a Pca2_1 HfO₂ (011) slab in vacuum (8 cation layers) (top and bottom surfaces each with 1 adsorbed HF per 37 Å² cell, polar direction c) was studied in r2SCAN+rVV10 (remark: not checked against measurements; it may have no barrier to the lower form; only metastable), where its Δd_1,2/d_bulk (cation layers counted from the positive-polarization face) equals -17.4 %, its Δd_2,3/d_bulk (cation layers counted from the positive-polarization face) equals 10.0 %, its Δd_3,4/d_bulk (cation layers counted from the positive-polarization face) equals -2.9 %, its Δd_4,5/d_bulk (cation layers counted from the positive-polarization face) equals 4.9 %, its Δd_5,6/d_bulk (cation layers counted from the positive-polarization face) equals -4.2 % and its Δd_6,7/d_bulk (cation layers counted from the positive-polarization face) equals 7.2 %.
Within RPBE//rev-vdW-DF2, the reaction C2H2* → 2 CH* on Rh(111) precovered with 15.9 Si per nm² (1.01 nm² cell) (remark: not checked against measurements) is found to have a surface reaction energy ΔE, each adsorbate in its own cell of -0.49 eV.
Within DFT (r2SCAN), diffusion of the Al vacancy along the Σ5 (310)[001] symmetric tilt grain boundary in CsCl-type RuAl (remark: not checked against measurements; not relaxed in its magnetic state) is found to have a defect formation energy at the boundary minus that of the same defect in bulk RuAl of -1.14 eV.
Within HSE06 on r2SCAN geometries, an O atom (bonded to 2 In and 1 Zn; 3.61 Å from the defect) at an O vacancy (charge +2; the missing O was bonded to 1 In, 2 Ga and 1 Zn; nearest metals Ga at 2.1 Å, Ga at 2.2 Å, In at 2.5 Å, Zn at 2.8 Å and Ga at 3.7 Å) in amorphous InGaZnO4 of low density (5.53 g/cm³) (remark: such values missed their lab check; a learned potential made the glass) is found to have a nuclear quadrupole coupling constant C_Q of ¹⁷O of 4.95 MHz.
Within r2SCAN+rVV10, polar orthorhombic (Pca21) Hf0.5Zr0.5O2 with Si on 6.25% of the cation sites (clamped to the polar phase's (001) plane at 0% biaxial strain, in its own lowest orientation, one quasi-random Hf15Zr15Si2O64 cell) is found to have a Si effective coordination number of 4.8, a mean bond length around Si of 1.736 Å, a Hf effective coordination number of 6.4, a mean bond length around Hf of 2.114 Å, a Zr effective coordination number of 6.5 and a mean bond length around Zr of 2.132 Å.
Within PBEsol (partly with r2SCAN force constants) + T-matrix and Boltzmann transport, H incorporated on the O sublattice (H(O)) in rock-salt magnesium oxide (charge state +1, free-carrier scattering neglected, defect concentration 1 × 10²⁰ cm⁻³) (remark: the same calculation in r2SCAN missed its lab check on dopants that give free carriers) is found to have a phonon thermal conductivity at 300 K with the defect's mass mismatch but unchanged force constants of 53.5 W/(m K).
substitutional Ni on Al sites at the Σ3 (112)[1-10] STGB in CsCl-structured NiAl (4.98 solutes per nm² of boundary) was studied in PBEsol + Landauer transport (remark: the same calculation in r2SCAN missed its lab check on pure metals' clean boundaries; the solute changed the boundary's structure; may not be converged), where its segregation-induced change in GB specific resistance equals 0.198 fΩ m², its resistance–area product (RA) equals 0.478 fΩ m², its R̄ equals 33.4 % and its ballistic Landauer conductance per unit area equals 0.6987 ×10¹⁵ S/m².
Within RPBE-D3//r2SCAN+rVV10, AlMe3 adsorbed on bare Si(111), with adatoms and rest atoms (2×2) (coverage 0.65 per nm², intact) (remark: the same calculation in r2SCAN+rVV10 missed its lab check; at best metastable, as a reacted form is lower in r2SCAN+rVV10) is found to have an adsorption energy relative to half a TMA dimer in the gas phase of -0.54 eV.
Within LAK on r2SCAN geometries, an In atom (bonded to 6 O; 3.83 Å from the defect) at an O vacancy (charge +2; the missing O was bonded to 3 In and 2 Zn; nearest metals Zn at 2.2 Å, In at 2.4 Å, In at 2.4 Å, Zn at 2.4 Å and In at 2.6 Å) in amorphous In-Zn oxide (In:Zn = 1:2) (remark: such values missed their lab check, which had only other elements; a learned potential made the glass) is found to have a ¹¹⁵In nuclear quadrupole coupling constant (C_Q) of 66 MHz.
Within r2SCAN+rVV10//rev-vdW-DF2, the reaction 3 Ir(acac)3(g) + 1/2 Si2Cl6(g) + 15 H2(g) → Ir3Si(s) + 9 CH3CHCH2(g) + 9 CH2CO(g) + 3 HCl(g) + 9 H2O(g) (acac: acetylacetonate) (remark: this method missed its lab check, putting depositions too far uphill) is found to have a ΔE_elec of reaction of 9.85 eV, a ΔG at 200 °C with each gas at 1 bar of -1.62 eV, a ΔG at 300 °C with each gas at 1 bar of -4.14 eV and a ΔG at 400 °C with each gas at 1 bar of -6.58 eV.
Within RPBE ΔSCF on r2SCAN+rVV10 geometries, a C atom (in C5H5; bonded to H and 2 C, and to Cu of the surface; one of 4 alike) of reacted MgCp2 (split into C5H5Mg (on Cu) and C5H5 (on Cu)) on bare Cu(111) slab (coverage 1.14 × 10¹⁴ cm⁻²) (remark: not checked against measurements; other products may be lower) is found to have a core-level C 1s binding-energy shift (relative to C bonded to H, 2 C and Mg in gaseous MgCp2, after adding the adsorbate-free surface's work function) of -1.19 eV.
Within r2SCAN+rVV10, the band of the bend of CH bonded to two C and Hf (mixed with the Si-O stretch of OH bonded to Si; the 5th highest in wavenumber of 6 such; 2 modes per cell) at the reacting site after the step O-H* + HfCp(NMe2)3 → O-Hf(C5H5)(NMe2)2* + HNMe2 on alpha-cristobalite SiO₂ (101) surface carrying 4.9 × 10¹⁴ single silanols/cm² (cell area 1.6 nm²) (remark: the product may have lower forms) is found to have an assigned motion's contribution to the vibrational band of 62 %.
The reaction O-H* + (O)2GaEt* → (O)3Ga* + C2H6 (later ligand exchange; following O-H* + GaEt3 → O-GaEt2* + C2H6 and then O-H* + O-GaEt2* → (O)2GaEt* + C2H6; the grafted Ga is bonded to two O and two OH of the surface) on β-phase Ga₂O₃(010) surface after hydroxylation, with areal densities of 5.8 nm⁻² for terminal OH and 5.8 nm⁻² for bridging OH (1.37 nm² surface cell) was studied in ωB97M-V//r2SCAN+rVV10 (remark: not checked against measurements), where its reaction energy including product desorption equals 0.66 eV, its reaction energy to the adsorbed products, before desorption equals 0.29 eV and its product desorption energy equals 0.38 eV.
Within ωB97X-D3(BJ), the gas-phase formation of InHF₂ and AlH₂F from InF₃ and AlH₃ via ligand exchange is found to have a reaction entropy change ΔS at 298 K and a pressure of 1 bar of 16.6 J/(mol K) and a ZPE contribution to the enthalpy of reaction of 3.1 kJ/mol.
An O atom (bonded to 1 In and 2 Ga; 2.72 Å from the defect) at interstitial H (charge -1; as H on metal; nearest metals Zn at 1.7 Å, Ga at 1.7 Å, Ga at 3.1 Å, Ga at 3.4 Å and Zn at 3.5 Å) in amorphous In-Ga-Zn oxide (In:Ga:Zn = 2:2:1) was studied in HSE06 on r2SCAN geometries (remark: such values missed their lab check; a learned potential made the glass; usually not the lowest form at this charge), where its nuclear quadrupole coupling constant C_Q of ¹⁷O equals 6.12 MHz.
interstitial fluorine just below the Al/Sc-terminated (111) surface of Al₃Sc (F: 1.1 at./nm², strongest-binding site ≤ 2.15 Å deep) was studied in RPBE on rescaled rev-vdW-DF2 geometries (remark: the same calculation in rev-vdW-DF2 missed its lab check on pure metals), where its formation energy of absorbed fluorine from HF(g) with ½ H₂(g) as byproduct (negative means exothermic) equals 0.57 eV and its relative energy (on-surface fluorine taken as zero) equals 2.06 eV.
Within HSE06 ΔSCF on r2SCAN+rVV10 geometries, a C atom (in C7H9Ru; bonded to 3 C and Ru) of the adsorbed product of the step N-H* + Ru(EtCp)2 → N-Ru(EtCp)* + EtCpH on β-Si₃N₄(0001) surface with 6.0 NH₂ and 6.0 NH groups per nm² (coverage 0.67 × 10¹⁴ cm⁻²) (remark: its lab check passed, but had no case like this; the product may have lower forms) is found to have a BE(C 1s) relative to E_vac of the surface prior to adsorption (single-line experimental calibration) of 289.15 eV.
Within r2SCAN on r2SCAN+rVV10 geometries, an m-ZrO₂ (111) slab in vacuum (P21/c, 5 cation layers) (each surface carrying 6 added H₂O per 49 Å²) (remark: the same calculation in r2SCAN+rVV10 missed its lab check) is found to have a surface formation energy (mean of both faces, relative to the crystal and free H2O at 0 K) of -0.63 J/m^2 and an adsorption energy per H₂O relative to the bare film (negative if favorable) of -1.014 eV.
The reaction Ti-O + H2O → Ti-OH + H-O of one molecule with one Ti-O bond in a-SrTiO₃ (one representative 1.83 Å bond forming angles of 90°, 94° and 129° at O, with 5 O ligands on the attacked Ti and 2 Ti and 2 Sr on the leaving O) was studied in rev-vdW-DF2 on r2SCAN+rVV10 geometries (remark: barely checked against measurements; a learned potential made the glass; other bonds change too; probably about 0.2 eV too low, to judge by coupled cluster on molecules; the search is unsure in glasses with a metal; the attacked bond doesn't fully break), where its TS energy (relative to the isolated molecule and bare glass) equals 0.90 eV.
Within harmonic transition-state theory on RPBE//rev-vdW-DF2, the dissociation of Si₃H₈* into SiH₃SiH₂SiH₂* and H* on the Si-terminated (112) surface of tetragonal MoSi₂ precovered with 16.9 Si/nm² (surface cell area 1.24 nm²) (remark: the layer has a lower arrangement that the search missed; the surface itself rearranges; counts from the reactant's rearranged layer) is found to have a log10 of the reactive sticking coefficient at 300 °C of -14.4.
the gas-phase reaction ScBr3 → ScBr2 + Br was studied in a collision-limit estimate on ωB97M-V//PBE0-D3(BJ) with Lindemann falloff (remark: not checked against measurements; unsure, as CCSD(T) disagrees), where its log10 of an upper bound on the rate constant in s⁻¹ at 300 °C, in 100 Pa of N₂ equals -23.2.
WOCl₄* + Si* → WOCl₃* + SiCl* on Si-terminated tetragonal WSi₂(112) was studied in harmonic transition-state theory on r2SCAN+rVV10//rev-vdW-DF2 (remark: the same calculation in rev-vdW-DF2 missed its lab check on barriers; the surface itself rearranges; the saddle has no imaginary mode on a rigid slab; the barrier may be far too high, as the path may not begin at the reactant's lowest pose), where its log10 of the backward rate constant in site⁻¹ s⁻¹ at 300 °C and unit coverages equals 1.3.
[Fe(C₂H₇O₇P₂)(OH)(H₂O)₄]⁺(aq) (octahedral, sextet, ligand bound by 1 phosphoryl O, protonated at alcohol O and phosphoryl O ×3; ligand, in any protonation state: 1-hydroxyethane-1,1-diphosphonate) was studied in B3LYP-D4/C-PCM with no outer waters, where its highest harmonic vibrational frequency equals 3815 cm⁻¹.
Within ωB97M-V//ωB97X-D3(BJ), the gas-phase dissociative ionization e⁻ + Hf(NH2)(NMe2)3 → Hf(NH2)(NMe2)2⁺ + NMe2 + 2 e⁻ (remark: not checked against measurements) is found to have a thermodynamic energy threshold E_thr at 0 K of 9.52 eV.